Compound & Symmetry & Case & Theory & Remark & Result \\
\hline
hydroxylated bixbyite In₂O₃(111) (3.4 bridging OH nm⁻²) & - & reaction O-H* + Ga(NMe2)3 → O-Ga(NMe2)2* + HNMe2 (first ligand exchange), 1.78 nm² cell & HSE06-D3(BJ)//r²SCAN+rVV10 & not checked against measurements; a more strongly bound state lies off this path & adsorption energy of the reactant before it reacts (negative values mean binding) -2.86 eV \\
initially bare amorphous HfO2, after adsorbing 15.1 HCl per nm² & - & removal of one surface atom as H2O(g), 1.20 nm² cell & r²SCAN+rVV10 & not checked against measurements; a rebuilt layer, which a real surface needn't reach; an upper bound; one patch of a glass that a learned potential made & energy cost of removal at the easiest site found, with any ligands abstracted from the surface 1.50 eV \\
TiSi2 & Fddd & free-standing 1.24 nm thick (010) film, with a the shortest axis and c the longest, 18 atomic layers, both faces Si-terminated and cut 0.72 Å above the next Ti layer, with 4.9 Cl atoms/nm² adsorbed in an ordered layer on the top face & RPBE on rescaled r²SCAN geometries & this method missed its lab check on elements' work functions & work function Φ averaged over both faces 4.65 eV \\
alpha-Al₂O₃ & R3̄c, rhombohedral & La_{Al}–V_{O}, charge +1, spin 1/2, about C1 symmetry, nucleus: Al with 5 O at 1.78 to 2.00 Å, 2.94 Å from the atom with the most spin & DD-PBE0 on HSE06 geometries & the isotropic part lacks core polarization & isotropic ²⁷Al HFCC 81.9 MHz; ²⁷Al dipolar hyperfine coupling b (A∥ = a_iso + 2b) 10.6 MHz \\
interstitial H near the interface of HfSiO4 on Si(001) & - & 7.9 Å into the Si from interface 2, the lower (001) face of Si against HfSiO4, bonded to 2 Si at charge +1, bonded to 1 Si at charge -1 & HSE06 & one site in one model & spin-only total magnetic moment of the supercell, charge state 0 1 μB; length of the shortest bond formed by the H atom, with Si, charge state 0 1.624 Å; IAO charge of the H atom, charge state 0 -0.11 e; largest Hirshfeld-projected spin on any one atom, an Si atom, charge state 0 0.19 μB \\
unpassivated In₀.₅Ga₀.₅As(110) surface & - & etch step *AsH + HBr(g) → Br (on 1 In) + *AsH-H (HBr splitting its H-Br bond; once the site has reacted with 1 HBr), 1.46 nm² cell & r²SCAN+rVV10 & the alloy is an ordered stand-in; charges from the smooth valence density & total Bader charge Q of the gas-derived atoms in the TS structure -0.34 e; net Bader charge on the atoms originating from the gas, with the products adsorbed -0.75 e \\
hexagonal GaN & - & Ca_{Ga}–F_{N}, charge 0, spin 1/2, about C1 symmetry, nucleus: N with 4 Ga at 1.93 to 1.96 Å, 1.96 Å from the atom with the most spin, the lower in isotropic coupling's size of 2 such & HSE06 & this charge is never the stable one & p contribution to the site's PAW-sphere spin magnetisation 0.050 electrons \\
hydroxylated monoclinic ZrO₂ (1̄11) facet with 4.5 μ-OH groups per nm² & - & Cl atom (in Cl2Hf; bonded to Hf) of the adsorbed product of the step O-H* + O-HfCl3* → (O)2HfCl2* + HCl (earlier: HfCl4 binds at O-H and loses Cl as HCl), coverage 0.75 per nm² & r²SCAN ΔSCF on r²SCAN+rVV10 geometries & its lab check passed, but had no case like this; the product may have lower forms & Cl 2p3/2 binding energy (referenced to the vacuum level of the adsorbate-free surface, calibrated to one measured line) 202.76 eV \\